Calculated properties

[r2SCAN meta-GGA] Mo3AlC2 [P63/mmc], -1.2% biaxial strain in the (0001) plane: calculated bandgap energy = 0.00 eV
[GW (G₀W₀@PBE)] TaNbO₅ [Cm, No. 8]: calculated bandgap energy = 3.77 eV
[DFT (PBE)] cubic tungsten trioxide, -0.5% biaxial strain parallel to (001): calculated bandgap energy = 0.66 eV [measured: unstrained WO3 (monoclinic, P21/c): band gap 2.8 eV]
[GW (G₀W₀@PBE)] ordered CuTa₀.₅Nb₀.₅O₃ [R3, No. 146]: calculated bandgap energy = 1.00 eV
[DFT (PBE)] NaLaRu₂O₆ [I-42m, No. 121], biaxially strained by +1.6% in the (001) plane, cell otherwise fixed: calculated bandgap energy = 0.00 eV
[HSE06 hybrid DFT] PbSrHf₂O₆ [P4/mmm, No. 123], pressure: 12 GPa: calculated bandgap energy = 4.80 eV
[DFT (PBE)] Co₂PdNi [Cmmm, No. 65]: calculated bandgap energy = 0.00 eV
[DFT (PBEsol)] LuRe₆Sn₆ [P6/mmm, No. 191], +1.2% biaxial strain parallel to (0001): calculated bandgap energy = 0.00 eV
[WC] ordered Hf₀.₂₅Ti₀.₇₅Si [P2₁/m, No. 11], +3% biaxial strain parallel to (001): calculated bandgap energy = 0.00 eV
[revPBE] Na₆CdCl₈ [Fm-3m, No. 225]: calculated bandgap energy = 4.45 eV
[PBE+D3(BJ)] InGaO₃ [R-3, No. 148], +2% biaxial strain parallel to (0001): calculated bandgap energy = 1.17 eV [measured: unstrained InGaO3 (β-Ga2O3 type, C2/m): band gap 3.3 eV (approximate)]
[r2SCAN meta-GGA] Pt₃NiGeSi₃ [Pm, No. 6], +2% axial strain in the [100] direction: calculated bandgap energy = 0.00 eV